Relaxed structures from a DFT study of interstitial Cu at the threading edge (a-type) dislocation in GaN (P63mc)

They can include metastable forms and reference structures, such as a clean host or a free molecule. Learned potentials proposed many of the starting structures, and made any amorphous part.

The defect in the dipole's cell (CuGa340N340, charge -1), relaxed in r2SCAN:
681
Lattice="27.1075 0 -0.0001 1.6682 27.6389 -0.0003 0 0 10.3674" pbc="T T T"
Ga 16.181 0.205 0
Ga 19.539 0.152 0
Ga 22.924 0.278 0
Ga 12.754 0.444 0.004
Ga 26.323 0.454 0
Ga 2.602 0.615 0.001
Ga 5.981 0.724 0.002
Ga 9.344 0.66 0.003
Ga 17.881 2.898 0
Ga 21.191 2.909 -0.001
Ga 14.549 3.002 0.001
Ga 11.14 3.225 0.002
Ga 7.679 3.456 0.002
Ga 18.025 8.4 0
Ga 14.926 8.495 0.003
Ga 11.895 8.684 0.004
Ga 16.55 11.242 0
Ga 13.545 11.425 0.001
Ga 15.094 14.165 -0.001
Ga 12.131 14.426 0
Ga 9.114 14.603 0
Ga 13.672 17.157 0
Ga 10.648 17.332 0.003
Ga 4.498 17.373 -0.001
Ga 7.579 17.404 0.002
Ga 12.248 20.063 0.004
Ga 6.024 20.168 0.001
Ga 9.149 20.156 0.004
Ga 14.044 22.743 0.002
Ga 7.616 22.918 0.001
Ga 10.831 22.873 0.003
Ga 19.532 24.988 0
Ga 22.987 25.129 -0.001
Ga 16.013 25.306 0.006
Ga 12.618 25.524 0.003
Ga 5.99 25.626 0
Ga 9.294 25.631 0.002
N 20.972 19.337 1.85
N 18.022 8.402 1.949
N 21.153 8.392 1.947
N 14.92 8.504 1.95
N 24.288 8.47 1.946
N 27.39 8.628 1.943
N 11.89 8.704 1.945
N 3.293 8.85 1.93
N 9.053 9.104 1.904
N 6.11 9.22 1.886
N 16.552 11.245 1.94
N 19.603 11.168 1.938
N 22.668 11.209 1.936
N 13.555 11.444 1.943
N 25.706 11.36 1.937
N 1.595 11.579 1.935
N 10.627 11.746 1.931
N 4.535 11.851 1.921
N 7.6 11.919 1.922
N 21.121 13.944 1.923
N 18.085 13.966 1.926
N 24.133 14.09 1.927
N 15.105 14.181 1.939
N 27.115 14.322 1.934
N 12.148 14.449 1.939
N 2.993 14.542 1.932
N 6.047 14.65 1.933
N 9.125 14.62 1.936
N 19.582 16.638 1.893
N 22.586 16.786 1.905
N 16.63 16.893 1.931
N 25.542 17.067 1.928
N 13.677 17.178 1.941
N 1.44 17.263 1.934
N 10.654 17.348 1.943
N 4.495 17.385 1.939
N 7.581 17.415 1.942
N 18.171 19.549 1.904
N 23.897 19.806 1.913
N 15.271 19.905 1.938
N 26.926 19.977 1.932
N 2.903 20.105 1.942
N 12.237 20.076 1.946
N 6.024 20.171 1.946
N 9.145 20.163 1.948
N 21.93 22.579 1.905
N 25.077 22.631 1.939
N 28.283 22.767 1.947
N 19.535 0.145 1.972
N 16.178 0.188 1.972
N 22.945 0.281 1.963
N 12.755 0.413 1.971
N 26.331 0.428 1.961
N 2.605 0.586 1.964
N 9.345 0.639 1.972
N 5.983 0.705 1.971
N 17.877 2.886 1.965
N 21.19 2.894 1.964
N 14.547 2.98 1.968
N 24.545 3.007 1.96
N 0.812 3.152 1.961
N 11.141 3.195 1.972
N 4.223 3.328 1.967
N 7.681 3.446 1.982
N 19.546 5.616 1.958
N 16.291 5.659 1.962
N 22.806 5.654 1.957
N 12.998 5.79 1.967
N 26.099 5.77 1.957
N 2.323 5.936 1.96
N 9.598 6.062 1.978
N 5.746 6.21 1.971
N 17.287 22.508 1.953
N 14.043 22.74 1.957
N 4.398 22.873 1.952
N 7.616 22.911 1.955
N 10.829 22.867 1.956
N 19.521 24.996 1.983
N 23.044 25.21 1.963
N 16.01 25.275 1.972
N 26.433 25.353 1.957
N 2.67 25.499 1.957
N 12.615 25.502 1.966
N 5.992 25.608 1.961
N 9.293 25.615 1.964
Cu 20.963 21.102 2.298
Ga 22.535 18.606 2.536
Ga 16.2 2.044 2.594
Ga 19.531 1.998 2.593
Ga 22.894 2.109 2.592
Ga 12.805 2.254 2.598
Ga 26.265 2.254 2.593
Ga 2.551 2.421 2.595
Ga 9.374 2.491 2.602
Ga 5.968 2.562 2.599
Ga 17.909 4.729 2.594
Ga 21.183 4.736 2.592
Ga 14.618 4.823 2.595
Ga 24.481 4.838 2.591
Ga 0.699 4.98 2.591
Ga 11.248 5.029 2.602
Ga 4.101 5.164 2.595
Ga 7.725 5.301 2.64
Ga 16.436 7.498 2.596
Ga 19.583 7.457 2.593
Ga 22.743 7.494 2.592
Ga 13.326 7.619 2.599
Ga 25.894 7.603 2.591
Ga 1.885 7.75 2.592
Ga 10.294 7.833 2.602
Ga 4.873 7.954 2.591
Ga 18.057 10.238 2.593
Ga 21.146 10.228 2.59
Ga 14.995 10.342 2.596
Ga 24.23 10.307 2.59
Ga 11.991 10.547 2.595
Ga 27.275 10.466 2.589
Ga 3.16 10.681 2.587
Ga 9.07 10.908 2.595
Ga 6.079 10.994 2.588
Ga 19.6 12.995 2.584
Ga 22.663 13.038 2.583
Ga 16.544 13.073 2.59
Ga 25.686 13.198 2.584
Ga 13.55 13.285 2.592
Ga 1.566 13.419 2.586
Ga 10.593 13.564 2.594
Ga 4.544 13.655 2.59
Ga 7.579 13.717 2.593
Ga 18.056 15.775 2.578
Ga 21.119 15.759 2.568
Ga 24.131 15.92 2.57
Ga 15.079 16.014 2.591
Ga 27.1 16.165 2.582
Ga 12.121 16.28 2.594
Ga 2.995 16.365 2.589
Ga 9.102 16.438 2.595
Ga 6.043 16.466 2.593
Ga 19.554 18.414 2.553
Ga 16.629 18.714 2.59
Ga 25.461 18.911 2.571
Ga 13.706 19.017 2.594
Ga 1.39 19.094 2.585
Ga 4.476 19.212 2.59
Ga 7.582 19.242 2.593
Ga 10.67 19.177 2.595
Ga 23.544 21.632 2.554
Ga 15.569 21.719 2.592
Ga 26.716 21.8 2.575
Ga 2.81 21.933 2.586
Ga 12.398 21.902 2.592
Ga 6.013 22.001 2.59
Ga 9.209 21.993 2.592
Ga 21.373 24.249 2.582
Ga 17.677 24.307 2.598
Ga 24.785 24.439 2.576
Ga 14.253 24.561 2.593
Ga 28.141 24.589 2.585
Ga 4.352 24.705 2.589
Ga 7.64 24.746 2.591
Ga 10.925 24.7 2.592
Ga 19.522 26.884 2.59
Ga 22.948 27.021 2.585
Ga 16.088 27.112 2.595
Ga 26.341 27.174 2.591
Ga 2.615 27.327 2.591
Ga 12.674 27.341 2.596
Ga 5.981 27.449 2.593
Ga 9.316 27.458 2.595
Ga 7.546 8.408 2.72
Ga 18.547 21.25 2.683
N 24.477 4.857 4.548
N 0.691 5.001 4.549
N 16.441 7.495 4.542
N 19.584 7.457 4.541
N 22.741 7.495 4.539
N 13.339 7.61 4.539
N 25.884 7.599 4.535
N 1.86 7.737 4.529
N 10.317 7.81 4.532
N 4.831 7.926 4.517
N 7.532 8.122 4.522
N 18.052 10.226 4.535
N 21.147 10.217 4.532
N 14.986 10.325 4.536
N 24.234 10.293 4.531
N 27.28 10.447 4.529
N 11.977 10.525 4.535
N 3.165 10.662 4.524
N 9.05 10.858 4.515
N 6.088 10.957 4.503
N 19.594 12.979 4.523
N 22.672 13.019 4.521
N 16.529 13.056 4.529
N 25.702 13.175 4.524
N 13.529 13.26 4.533
N 1.582 13.395 4.527
N 10.572 13.536 4.528
N 4.556 13.632 4.521
N 7.574 13.693 4.521
N 21.123 15.737 4.504
N 18.043 15.764 4.512
N 24.151 15.894 4.508
N 15.063 15.993 4.529
N 27.117 16.139 4.524
N 3.009 16.346 4.528
N 12.104 16.256 4.533
N 9.094 16.42 4.532
N 6.047 16.45 4.529
N 19.563 18.418 4.467
N 22.564 18.581 4.466
N 16.645 18.701 4.519
N 25.469 18.885 4.515
N 13.707 18.996 4.537
N 1.396 19.079 4.53
N 4.48 19.203 4.535
N 7.582 19.232 4.538
N 10.669 19.164 4.539
N 18.68 21.322 4.546
N 23.475 21.591 4.519
N 15.586 21.721 4.549
N 26.693 21.795 4.536
N 2.804 21.936 4.543
N 12.401 21.901 4.549
N 6.013 22.004 4.545
N 9.211 21.994 4.547
N 24.774 24.451 4.548
N 28.137 24.608 4.548
N 19.533 2.023 4.559
N 16.196 2.071 4.561
N 22.892 2.135 4.554
N 12.8 2.288 4.563
N 26.263 2.285 4.553
N 2.551 2.452 4.558
N 9.37 2.516 4.571
N 5.969 2.583 4.569
N 17.911 4.744 4.553
N 14.62 4.842 4.556
N 21.184 4.753 4.55
N 11.248 5.057 4.565
N 4.095 5.189 4.558
N 7.707 5.314 4.594
N 21.331 24.249 4.554
N 17.672 24.348 4.567
N 14.253 24.582 4.56
N 4.353 24.721 4.55
N 10.926 24.715 4.556
N 7.642 24.76 4.553
N 19.519 26.913 4.568
N 22.937 27.047 4.556
N 16.081 27.151 4.563
N 26.338 27.204 4.553
N 2.615 27.356 4.554
N 12.669 27.369 4.562
N 5.983 27.472 4.558
N 9.316 27.48 4.561
Ga 16.177 0.214 5.187
Ga 19.536 0.167 5.186
Ga 22.936 0.3 5.189
Ga 12.754 0.443 5.188
Ga 26.324 0.455 5.185
Ga 2.602 0.614 5.185
Ga 5.981 0.723 5.186
Ga 9.345 0.659 5.187
Ga 17.879 2.903 5.185
Ga 21.192 2.914 5.184
Ga 14.548 3.004 5.185
Ga 24.541 3.029 5.183
Ga 0.807 3.18 5.182
Ga 11.14 3.225 5.186
Ga 4.221 3.362 5.181
Ga 7.679 3.455 5.185
Ga 19.55 5.625 5.182
Ga 16.298 5.667 5.183
Ga 22.806 5.666 5.18
Ga 13.004 5.8 5.18
Ga 26.092 5.782 5.177
Ga 2.314 5.948 5.17
Ga 9.595 6.079 5.176
Ga 5.757 6.251 5.165
Ga 18.024 8.398 5.184
Ga 21.154 8.39 5.182
Ga 14.924 8.493 5.187
Ga 24.285 8.466 5.18
Ga 27.382 8.615 5.18
Ga 11.894 8.684 5.188
Ga 3.279 8.829 5.177
Ga 9.012 9.047 5.172
Ga 6.124 9.169 5.159
Ga 16.546 11.235 5.186
Ga 19.603 11.162 5.182
Ga 22.672 11.201 5.18
Ga 25.712 11.347 5.179
Ga 13.544 11.424 5.185
Ga 1.599 11.56 5.178
Ga 10.604 11.717 5.181
Ga 4.547 11.825 5.176
Ga 7.593 11.895 5.178
Ga 21.124 13.937 5.176
Ga 18.081 13.963 5.183
Ga 24.142 14.078 5.176
Ga 15.092 14.164 5.183
Ga 27.126 14.303 5.176
Ga 12.129 14.426 5.184
Ga 3.004 14.523 5.18
Ga 6.049 14.635 5.182
Ga 9.113 14.603 5.184
Ga 19.587 16.647 5.181
Ga 22.595 16.769 5.172
Ga 16.629 16.887 5.178
Ga 25.548 17.048 5.171
Ga 1.444 17.246 5.18
Ga 13.669 17.157 5.185
Ga 10.647 17.333 5.187
Ga 4.497 17.374 5.183
Ga 7.578 17.405 5.186
Ga 18.228 19.59 5.158
Ga 23.88 19.77 5.174
Ga 15.299 19.886 5.185
Ga 26.91 19.961 5.179
Ga 2.896 20.099 5.183
Ga 12.249 20.063 5.189
Ga 6.022 20.167 5.185
Ga 9.148 20.157 5.188
Ga 17.342 22.501 5.168
Ga 25.028 22.621 5.188
Ga 14.062 22.739 5.18
Ga 28.258 22.771 5.181
Ga 4.389 22.88 5.183
Ga 7.616 22.918 5.185
Ga 10.836 22.872 5.186
Ga 19.507 25.026 5.2
Ga 23.03 25.219 5.204
Ga 16.016 25.304 5.189
Ga 26.417 25.37 5.184
Ga 2.662 25.519 5.183
Ga 12.62 25.522 5.187
Ga 5.99 25.625 5.184
Ga 9.295 25.63 5.186
Ga 21.018 19.252 5.268
Ga 21.922 22.537 5.263
N 26.328 0.425 7.145
N 2.604 0.585 7.147
N 17.877 2.885 7.149
N 21.189 2.892 7.148
N 24.543 3.004 7.145
N 0.811 3.151 7.145
N 19.547 5.616 7.142
N 16.292 5.659 7.146
N 22.806 5.654 7.141
N 26.098 5.77 7.141
N 2.323 5.936 7.144
N 18.022 8.404 7.133
N 21.153 8.394 7.131
N 14.921 8.506 7.134
N 24.287 8.471 7.13
N 27.39 8.629 7.127
N 11.89 8.704 7.129
N 3.293 8.849 7.114
N 9.053 9.104 7.088
N 6.11 9.22 7.07
N 19.604 11.174 7.122
N 22.667 11.213 7.121
N 16.555 11.252 7.126
N 13.556 11.445 7.126
N 25.705 11.362 7.121
N 1.595 11.579 7.118
N 10.628 11.746 7.114
N 4.536 11.85 7.104
N 7.6 11.919 7.105
N 18.093 13.986 7.115
N 21.121 13.956 7.107
N 24.131 14.097 7.112
N 15.108 14.184 7.121
N 27.116 14.321 7.117
N 12.149 14.449 7.123
N 2.993 14.542 7.116
N 6.048 14.649 7.117
N 9.126 14.62 7.12
N 19.598 16.692 7.096
N 22.587 16.81 7.094
N 16.637 16.898 7.11
N 25.546 17.064 7.11
N 13.681 17.178 7.125
N 1.441 17.262 7.119
N 10.656 17.348 7.127
N 4.496 17.385 7.123
N 7.582 17.415 7.126
N 21.024 19.52 7.057
N 18.193 19.559 7.071
N 23.916 19.796 7.092
N 15.283 19.904 7.126
N 26.929 19.974 7.116
N 2.905 20.104 7.125
N 12.242 20.075 7.13
N 6.025 20.171 7.13
N 9.147 20.162 7.132
N 17.273 22.522 7.12
N 21.858 22.456 7.088
N 25.045 22.608 7.124
N 14.038 22.742 7.135
N 28.273 22.762 7.13
N 4.395 22.872 7.135
N 7.615 22.911 7.138
N 10.828 22.868 7.139
N 26.428 25.345 7.141
N 2.668 25.497 7.141
N 12.614 25.503 7.149
N 5.991 25.608 7.145
N 9.293 25.615 7.148
N 19.534 0.14 7.155
N 16.179 0.185 7.158
N 22.938 0.272 7.15
N 12.754 0.414 7.154
N 9.344 0.639 7.156
N 5.983 0.705 7.155
N 14.548 2.979 7.153
N 11.141 3.195 7.156
N 4.223 3.328 7.151
N 7.68 3.446 7.166
N 12.998 5.791 7.151
N 9.598 6.062 7.162
N 5.746 6.209 7.154
N 19.507 24.983 7.17
N 23.032 25.186 7.159
N 16.005 25.276 7.155
Ga 23.453 21.592 7.747
Ga 16.201 2.041 7.779
Ga 19.531 1.992 7.778
Ga 22.891 2.102 7.779
Ga 12.805 2.254 7.782
Ga 26.263 2.252 7.778
Ga 2.551 2.421 7.779
Ga 9.374 2.492 7.786
Ga 5.967 2.562 7.783
Ga 17.909 4.728 7.778
Ga 21.182 4.735 7.776
Ga 14.619 4.822 7.779
Ga 24.479 4.836 7.776
Ga 0.698 4.979 7.775
Ga 11.249 5.03 7.786
Ga 4.101 5.163 7.779
Ga 7.724 5.301 7.824
Ga 16.437 7.499 7.78
Ga 19.583 7.457 7.777
Ga 22.743 7.495 7.776
Ga 13.327 7.62 7.783
Ga 25.894 7.603 7.775
Ga 1.885 7.75 7.776
Ga 10.294 7.833 7.786
Ga 4.873 7.954 7.775
Ga 18.058 10.241 7.777
Ga 21.146 10.23 7.774
Ga 14.998 10.346 7.78
Ga 24.229 10.309 7.774
Ga 11.992 10.548 7.778
Ga 27.274 10.467 7.773
Ga 3.16 10.681 7.77
Ga 9.07 10.908 7.778
Ga 6.08 10.994 7.772
Ga 19.602 13.003 7.77
Ga 22.661 13.044 7.768
Ga 16.551 13.084 7.776
Ga 25.684 13.201 7.769
Ga 13.554 13.286 7.776
Ga 1.566 13.418 7.769
Ga 10.594 13.565 7.778
Ga 4.544 13.654 7.774
Ga 7.58 13.717 7.777
Ga 18.074 15.805 7.773
Ga 21.124 15.776 7.759
Ga 24.127 15.932 7.765
Ga 15.087 16.018 7.774
Ga 27.101 16.163 7.766
Ga 12.124 16.28 7.778
Ga 2.996 16.365 7.773
Ga 9.104 16.438 7.779
Ga 6.044 16.466 7.776
Ga 19.632 18.508 7.757
Ga 16.652 18.712 7.776
Ga 22.522 18.658 7.753
Ga 25.466 18.907 7.762
Ga 13.713 19.016 7.779
Ga 1.392 19.094 7.77
Ga 4.477 19.212 7.774
Ga 7.583 19.241 7.777
Ga 10.673 19.177 7.779
Ga 15.553 21.725 7.779
Ga 26.696 21.796 7.763
Ga 2.804 21.933 7.768
Ga 12.395 21.903 7.775
Ga 6.011 22.001 7.773
Ga 9.208 21.993 7.775
Ga 21.355 24.142 7.788
Ga 17.669 24.311 7.788
Ga 24.777 24.416 7.767
Ga 14.249 24.563 7.777
Ga 28.137 24.584 7.769
Ga 4.351 24.704 7.772
Ga 7.639 24.746 7.775
Ga 10.924 24.7 7.776
Ga 19.527 26.872 7.779
Ga 22.938 27 7.785
Ga 16.087 27.113 7.779
Ga 26.337 27.166 7.775
Ga 2.613 27.325 7.775
Ga 12.673 27.342 7.779
Ga 5.98 27.449 7.776
Ga 9.316 27.458 7.778
Ga 7.546 8.409 7.904
Ga 18.451 21.234 7.873
N 19.534 2.014 9.743
N 16.197 2.067 9.745
N 22.888 2.123 9.739
N 12.8 2.288 9.746
N 26.262 2.284 9.736
N 2.551 2.452 9.742
N 17.912 4.742 9.737
N 14.621 4.841 9.74
N 21.184 4.75 9.734
N 24.475 4.854 9.732
N 0.69 5.001 9.732
N 11.248 5.057 9.748
N 4.095 5.189 9.742
N 16.442 7.495 9.726
N 19.584 7.457 9.725
N 22.74 7.495 9.722
N 13.34 7.611 9.723
N 25.883 7.599 9.719
N 1.86 7.738 9.712
N 10.317 7.81 9.716
N 4.831 7.926 9.7
N 7.532 8.122 9.705
N 18.053 10.229 9.719
N 21.146 10.219 9.716
N 14.989 10.328 9.72
N 24.233 10.295 9.715
N 27.278 10.448 9.713
N 11.978 10.525 9.718
N 3.165 10.662 9.708
N 9.05 10.858 9.699
N 6.089 10.957 9.686
N 19.597 12.985 9.707
N 22.668 13.024 9.705
N 16.539 13.067 9.713
N 25.697 13.178 9.709
N 13.532 13.26 9.717
N 1.582 13.394 9.711
N 10.573 13.536 9.711
N 4.557 13.631 9.704
N 7.575 13.693 9.704
N 21.126 15.75 9.687
N 18.072 15.797 9.701
N 24.137 15.907 9.699
N 15.068 15.992 9.713
N 27.117 16.136 9.709
N 3.01 16.345 9.712
N 12.106 16.255 9.717
N 6.048 16.45 9.713
N 9.095 16.42 9.715
N 19.638 18.509 9.664
N 22.543 18.615 9.671
N 16.648 18.696 9.703
N 25.489 18.875 9.703
N 13.706 18.995 9.72
N 1.405 19.078 9.715
N 4.484 19.202 9.719
N 7.583 19.232 9.722
N 10.668 19.163 9.723
N 18.573 21.32 9.693
N 23.581 21.594 9.691
N 15.551 21.727 9.735
N 26.728 21.798 9.72
N 2.816 21.936 9.725
N 12.39 21.902 9.732
N 6.016 22.004 9.728
N 9.208 21.994 9.731
N 21.312 24.138 9.748
N 24.782 24.455 9.734
N 14.247 24.585 9.744
N 28.141 24.611 9.732
N 4.355 24.723 9.734
N 10.924 24.716 9.74
N 7.642 24.761 9.737
N 22.926 27.005 9.749
N 16.079 27.152 9.746
N 26.338 27.204 9.736
N 2.616 27.358 9.737
N 12.668 27.371 9.746
N 5.983 27.473 9.741
N 9.316 27.481 9.744
N 9.37 2.517 9.754
N 5.969 2.584 9.752
N 7.707 5.315 9.778
N 17.662 24.348 9.756
N 19.522 26.896 9.754
Ga 5.757 6.251 10.349
Ga 6.124 9.168 10.343
Ga 19.625 16.733 10.341
Ga 22.573 16.83 10.339
Ga 21.036 19.727 10.274
Ga 23.894 19.781 10.329
Ga 21.7 22.164 10.295
Ga 25.041 22.62 10.344
Ga 24.537 3.023 10.366
Ga 0.806 3.18 10.365
Ga 4.221 3.362 10.365
Ga 19.55 5.624 10.365
Ga 16.299 5.666 10.366
Ga 22.805 5.665 10.363
Ga 13.005 5.8 10.363
Ga 26.09 5.78 10.36
Ga 2.314 5.948 10.354
Ga 9.596 6.079 10.359
Ga 21.154 8.392 10.365
Ga 24.285 8.466 10.364
Ga 27.38 8.615 10.363
Ga 3.278 8.829 10.361
Ga 9.013 9.047 10.356
Ga 19.603 11.168 10.365
Ga 22.67 11.206 10.362
Ga 25.71 11.35 10.362
Ga 1.599 11.559 10.361
Ga 10.605 11.717 10.365
Ga 4.547 11.825 10.36
Ga 7.593 11.895 10.362
Ga 18.093 13.987 10.361
Ga 21.124 13.954 10.357
Ga 24.136 14.09 10.356
Ga 27.124 14.302 10.359
Ga 3.003 14.523 10.363
Ga 6.049 14.635 10.365
Ga 16.636 16.887 10.364
Ga 25.545 17.046 10.353
Ga 1.444 17.245 10.362
Ga 18.234 19.583 10.351
Ga 15.299 19.886 10.364
Ga 26.918 19.966 10.358
Ga 2.901 20.1 10.366
Ga 17.3 22.507 10.363
Ga 28.273 22.774 10.361
Ga 4.395 22.882 10.366
Ga 26.414 25.37 10.364
Ga 2.664 25.521 10.366
